Simulation summary

CdZnO2 (space group P-4m2)
functional: RPBE
remark: doubtful: so small a gap may close between the k-points
computed Eg: 0.1 eV